DFT results

Within HSE06-D3(BJ)//r²SCAN+rVV10 with a ωB97M-V cluster correction, the etch step (*O)3Si(OH) + HCl(g) → (*O)3SiCl + H2O(g) (HCl replacing OH) on amorphous SiO2 terminated with free OH groups at 1.4 per nm² (at the Si that starts bonded to O at 1.62, O at 1.64, O at 1.64 and O at 1.66 Å, whose 1.62 Å bond breaks, 1.45 nm² cell) (remark: not checked against measurements; one patch of a glass that a learned potential made; one site of one small amorphous model; the surface is metastable, as it has a lower form) is found to have an adsorption energy before reaction (negative if bound) of -0.38 eV.
Within HSE06-D3(BJ)//r²SCAN+rVV10, the reaction Si-H* + SiH3Cl → Si-SiH2Cl* + H2 on Si(110), with one H on each top Si atom (1.25 nm² cell) (remark: r2SCAN+rVV10 missed its lab check on barriers) is found to have an activation barrier (from the adsorbed state) of 2.10 eV and a transition-state energy (relative to the separated reactants) of 1.81 eV.
A Ga atom (bonded to 4 O; 3.73 Å from the defect) at interstitial H (charge +1; as a hydroxyl; nearest metals Zn at 2.6 Å, In at 2.6 Å, In at 2.7 Å, Ga at 3.3 Å and Ga at 3.6 Å) in low-density amorphous InGaZnO4 (4.75 g/cm³) was studied in r2SCAN meta-GGA (remark: not checked against measurements; a learned potential made the glass; includes a lasting rearrangement of the glass; without the cell's charged background, about 0.2 eV higher per unit of positive charge; with the core hole its sign may differ), where its initial-state Ga 1s binding-energy shift (relative to its element's mean in the defect-free film) equals -0.29 eV and its initial-state Ga 1s binding-energy shift (relative to the same atom without the defect) equals 0.06 eV.
Within optB88-vdW//rev-vdW-DF2, the reaction CH3Cl* → CH3* + Cl* on Ru(0001) (remark: the same calculation in rev-vdW-DF2 missed its lab check) is found to have an activation barrier from the adsorbed reactant of 0.69 eV and an energy of the transition state relative to the gas-phase reactant of 0.01 eV.
The reaction HfCl4 → HfCl3* + Cl* at a full inhibitor layer of butylphosphonic acid (bound by BuPO3H2 + OH* → PC4H10O3* + H2O; 3.3 per nm²), less one molecule per cell, on amorphous HfO2 surface with an OH density of 6.7 nm⁻² (1.19 nm² cell) was studied in r²SCAN+rVV10 (remark: an unconfirmed saddle; one patch of a glass that a learned potential made), where its Bader charge of the reacting O atom at the transition state equals -1.30 e and its Bader charge of the reacting Cl atom at the transition state equals -0.72 e.
Within DFT (PBEsol), Pd at the Σ11 (113)[1-10] symmetric tilt grain boundary in fcc Cu (one solute atom per 0.85 nm²) (remark: the same calculation in r2SCAN missed its lab check) is found to have a segregation energy from a substitutional site in bulk Cu (negative if bound) (most stable site) of -0.12 eV.
Within r²SCAN+rVV10//rev-vdW-DF2, the reaction SiHF2* → SiF2* + H* on Ni/Si-terminated NiSi(111) (remark: the same calculation in rev-vdW-DF2 missed its lab check) is found to have an activation barrier from the adsorbed reactant of 0.26 eV.
Within DFT (PBEsol), a Na interstitial defect (Na_i) in α-aluminium oxide [R-3c] (charge +1) is found to have a distance from Na to O (the 6 nearest O) of 2.04 Å, a stretching force constant between Na and O (the 6 nearest O) of 6.8 eV/Å², a distance from Na to Al (the 2 nearest Al) of 2.21 Å and a stretching force constant between Na and Al (the 2 nearest Al) of 7.4 eV/Å².
Within HISS, extra H atom at an interstitial site near the amorphous Al2O3/amorphous SiO2 interface (1.5 Å into the amorphous SiO2 from interface 2, bonded to 1 O at charge +1, bonded to 1 Al at charge -1) (remark: one site in one model; a metastable level in HSE06; the same calculation in HSE06 missed its lab check) is found to have a transition level above valence band of amorphous Al2O3 (+1/0) of 6.46 eV.
Within rev-vdW-DF2//r²SCAN+rVV10, the reaction O-H* + MoOF4 → O-MoOF3* + HF on hydroxylated monoclinic ZrO2(-111), with 4.5 bridging OH per nm² (1.33 nm² cell) (remark: r2SCAN+rVV10 missed its lab check on barriers; a lower path may exist) is found to have a transition-state energy (relative to the separated reactants) of -1.80 eV.
the reaction Ru(CH3C(O)CC(CH3)O)(acac)(CO)2* → Ru(acac)(CO)2* + CH3C(O)CC(CH3)O* on Al-terminated RuAl(100) (acac: acetylacetonate) was studied in harmonic transition-state theory on rev-vdW-DF2 (remark: this method missed its lab check on barriers; a bond is so stretched that an adsorbate may be little more than its pieces; the barrier may be too low, as DFT didn't follow the whole path), where its log10 of the forward rate constant in s⁻¹ (200 °C) equals 8.3, its log10 of the forward rate constant in s⁻¹ (300 °C) equals 9.2 and its log10 of the forward rate constant in s⁻¹ (400 °C) equals 9.8.
one Ne atom on defective freestanding ML 1H-MoS2 (single S vacancy in the top plane) was studied in r²SCAN+rVV10 (remark: r2SCAN+rVV10 missed its lab check on the few such cases measured), where its energy relative to the free gas (at the transition state for passing through) equals 8.12 eV, its adsorption energy (in its physisorption well on the upper side, negative if bound) equals -0.087 eV and its barrier to pass through the sheet from its physisorption well on the upper side equals 8.21 eV.
Within rev-vdW-DF2, dissociation of adsorbed CH3CH2CH2CH into CH3CH2CH2C* and H* on Si-terminated Mo3Si(110) is found to have a C-H distance in the transition state (breaking bond) of 1.78 Å, a magnitude of the transition state's imaginary frequency (rigid slab) of 541 cm-1, a net Bader charge on the adsorbate in the transition state of -1.21 e and a zero-point correction to the forward barrier of -0.14 eV.
The reaction In* + CH3SH(g) → In(SCH3)* + H* (on O) at a top In atom (originally bonded to 5 O) on clean In2O3(111) slab with the bixbyite structure (1.78 nm² cell) was studied in r²SCAN+rVV10 (remark: not checked against measurements; a state may be metastable), where its reaction energy of the ligand's uptake equals -1.08 eV.
The reaction [C4H7O2]* + Hf(NMe2)4 → NMe2* + [C4H7O2]Hf(NMe2)3 (Hf(NMe2)4 = tetrakis(dimethylamido)hafnium) at a full inhibitor layer of butanoic acid (bound by nPrCOOH + NH2* → C4H7O2* + NH3; 4.3 per nm²), less one molecule per cell, on amorphous Si3N4 with 4.3 NH2 and 4.3 NH per nm² (1.16 nm² cell, gas at 10 Pa) was studied in transition-state theory on HSE06-D3(BJ)//r²SCAN+rVV10 (remark: not checked against measurements; a higher saddle may lie on the way; its edge-sharing tetrahedra may be unusually reactive; one patch of a glass that a learned potential made; the slab has a lower form; with estimated vibrations), where its log10 of the rate constant of the reaction from the adsorbed state in s⁻¹ (250 °C) equals -21.3.
Within optB88-vdW//r²SCAN+rVV10, the reaction O-H* + Hf(NMe2)4 → O-Hf(NMe2)3* + HNMe2 (Hf(NMe2)4 = tetrakis(dimethylamido)hafnium) at a full inhibitor layer of ethanol (bound by EtOH + OH* → C2H5O* + H2O; 3.4 per nm²) on amorphous MoO3 with 4.1 × 10¹⁴ OH/cm² (model of Mo native oxide) (1.46 nm² cell) (remark: not checked against measurements; may be too low, as electrons probably enter the slab's coarsely sampled conduction band; one patch of a glass that a learned potential made) is found to have a reaction energy (from the separated reactants to the separated products) of -1.75 eV.